* B2CoNi (space group P2_1/m, monoclinic), uniaxial [001] strain of -0.8%: PET-OMAD-S (machine-learned potential) strain energy 0.452 meV/atom, longitudinal stress in uniaxial tension (+) or compression (−) -2.438 GPa
* Cd2Zn2S3Se (space group P3m1), -3% biaxial strain in the (0001) plane: PET-OMAD-S (machine-learned potential) strain energy 14.61 meV/atom, ⟨σ∥⟩ (tension positive) -3.521 GPa
* scheelite-type INaO4, biaxially strained by -3% in the (001) plane: PBE strain energy 5.214 meV/atom, ⟨σ∥⟩ (tension positive) -1.787 GPa
* ordered Hf0.5Zr0.5O2 (space group P-4m2, tetragonal), biaxially strained by +2.4% in the (100) plane: PET-MAD-S 1.6 (machine-learned potential) strain energy 11.17 meV/atom, ⟨σ∥⟩ (tension positive) 6.172 GPa
* Co2NiPdPt2 (space group C2/m, monoclinic), biaxially strained by -0.5% in the (001) plane: EAM (force field) strain energy 0.535 meV/atom, ⟨σ∥⟩ (tension positive) -1.316 GPa
* ordered In0.5Ga1.5O3 (space group Cm, monoclinic), biaxially strained by +2% in the (010) plane: SevenNet-l3i5 (machine-learned potential) strain energy 7.724 meV/atom, ⟨σ∥⟩ (tension positive) 5.089 GPa
* Ge2SeSnTe2 (space group P3m1, trigonal), [0001], [1-100] shear strain component = +3.6%: LDA strain energy 4.634 meV/atom, shearing stress (τ) 1.580 GPa
* Ru6Rh7Co (space group P3m1), -2% biaxial strain in the (0001) plane: MACE-MPA-0 (machine-learned potential) strain energy 24.55 meV/atom, ⟨σ∥⟩ (tension positive) -14.91 GPa
* wurtzite-derived zinc silicon nitride, biaxially strained by -1% in the (010) plane: PET-MAD-S 1.6 (machine-learned potential) strain energy 2.493 meV/atom, ⟨σ∥⟩ (tension positive) -3.976 GPa
* CInY3 (space group Pm-3m, cubic), biaxially strained by +1.2% in the (110) plane: r²SCAN strain energy 4.025 meV/atom, ⟨σ∥⟩ (tension positive) 2.281 GPa
* Ba2O6ScTa (space group Pmm2, orthorhombic), uniaxial [100] strain of -3%: r²SCAN strain energy 12.33 meV/atom, longitudinal stress in uniaxial tension (+) or compression (−) -9.312 GPa
* ordered CdS0.75Se0.25 (space group Amm2, orthorhombic), uniaxial [010] strain of -1.5%: AM05 strain energy 0.873 meV/atom, longitudinal stress in uniaxial tension (+) or compression (−) -0.736 GPa